DFT results

Crystal, Space group, Case, Theory, Remark, Substitution energy [eV]
intermetallic TiCu8, "I4/mmm, #139", "Mn replacing Cu (MnCu) (next to 10 Cu and 2 Ti), 1 in 24", r2SCAN, -, 0.00
ordered Mg0.4Cd0.4Zn0.2S, "Cm, #8", "Ag replacing Zn (AgZn), 1 in 5", r2SCAN+D4, doubtful: it includes the strain energy of another functional's geometry, 2.66
calcium silicide (CaSi2), "I41/amd, #141", "Hf replacing Ca (HfCa), 1 in 10", r2SCAN+SOC, doubtful: it includes the strain energy of another functional's geometry, 1.17
γ-TaNO, -, "Na replacing Ta (NaTa) (next to 4 N and 2 O), 1 in 16", optPBE-vdW, doubtful: it includes the strain energy of another functional's geometry, 6.51
lanthanum copper oxide (La2Cu2O5), "Pbam, #55", "vanadium replacing La, 1 in 8", r2SCAN, doubtful, 3.42
cadmium zinc telluride (Cd3Zn4Te7), "P1, #1", "Sb replacing Te (SbTe) (site 3 of 7), 1 in 14", HSE06, -, 1.91
intermetallic Mg9InSn2, "P4/mmm, #123", "Pb replacing In (PbIn), 1 in 4", PET-OMat-S (machine-learned potential), -, 0.11
niobium tungsten selenide (NbW3Se8), "Pmm2, #25", "I replacing Se (ISe) (site 2 of 4), 1 in 16", LAK, doubtful: it includes the strain energy of another functional's geometry, 1.56
V4N3, I4/mmm, "Ti substituting for V (5-fold site), 1 in 20", BEEF-vdW, doubtful: it includes the strain energy of another functional's geometry, -1.19
ordered Mg0.2Zn0.8O, "R3m, #160", "N replacing O (NO) (site 2 of 5), 1 in 20", MACE-MPA-0 (machine-learned potential), -, 4.07
lead selenide (PbSe2), "I4/mcm, #140", "P replacing Se (PSe), 1 in 16", r2SCAN, doubtful, 1.03
BaPd4B, Pnma, "Pt substituting for Pd (11-fold site), 1 in 16", PET-OMat-S (machine-learned potential), -, -0.16
intermetallic NbRh, "P4/mmm, #123", "Ag replacing Rh (AgRh), 1 in 16", r2SCAN+SOC, doubtful: it includes the strain energy of another functional's geometry, 1.44
Ti8C4O3, "C2/m, #12", "S replacing C (SC) (site 3 of 3), 1 in 8", PBEsol, -, 0.25
delta-SnAu, -, "W replacing Au (WAu), 1 in 16", SG4, doubtful: it includes the strain energy of another functional's geometry, 2.47
T-NbYO4, -, "Te replacing Nb (TeNb), 1 in 10", MS0, doubtful: it includes the strain energy of another functional's geometry, 7.48
Mn5Si3-type Y5Si3, -, "Zr replacing Y (ZrY) (8-fold site), 1 in 20", HSE06, doubtful: it includes the strain energy of another functional's geometry, 0.32
intermetallic AuIn2, "Fm-3m, #225", "Mg replacing Au (MgAu), 1 in 8", r2SCAN+SOC, doubtful, 1.37
NbCu3SeTe3, "R3m, #160", "Cl replacing Se (ClSe), 1 in 4", PBEsol, -, 0.97
NiAl3, Pmmm, "Zn substituting for Al (next to 10 Al and 2 Ni), 1 in 24", PET-OMAD-S (machine-learned potential), -, -0.14
Ba2BiTaO6, R-3, "Sb substituting for Bi, 1 in 4", vdW-DF-cx, doubtful: it includes the strain energy of another functional's geometry, 0.40
Ni3Ti-type Pt3Ti, -, "Li replacing Pt (LiPt) (site 2 of 2), 1 in 24", r2SCAN, -, 0.15
magnesium vanadium oxide (MgV2O4), "I41/amd, #141", "Bi replacing vanadium (Bi(V)), 1 in 8", PBEsol, doubtful, 4.66
GaAg2BSe4, "I-4, #82", "Al replacing Ga (AlGa), 1 in 4", r2SCAN, -, -0.75
rocksalt GaN, "Fm-3m, #225", "Na replacing Ga (NaGa), 1 in 27", PBEsol, -, 2.09
gold antimonide (Au2Sb), "P63/mmc, #194", "Ga replacing Sb (GaSb), 1 in 8", r2SCAN+D3(BJ), -, -0.32
In3Ga5TeSe7, P3m1, "Al substituting for Ga (site 3 of 5), 1 in 15", r2SCAN+rVV10, -, -0.36
titanium molybdenum antimonide (Ti2MoSb), "P4/mmm, #123", "Ta replacing Ti (TaTi), 1 in 16", SevenNet-l3i5 (machine-learned potential), -, 0.63
intermetallic Zn7Al, "Fm-3m, #225", "Hg replacing Al (HgAl), 1 in 4", PET-OMAD-S (machine-learned potential), -, 0.29
Li2PbGeCl6, R3, "Na substituting for Li (site 1 of 2), 1 in 6", PBEsol, -, 0.15
CaScPt2Ga2, P-3m1, "Mg substituting for Sc, 1 in 6", HSE06, -, 1.18
SiSe2, "P21/c, #14", "Ir replacing Si (IrSi) (site 2 of 2), 1 in 8", LDA, doubtful: it includes the strain energy of another functional's geometry, 2.60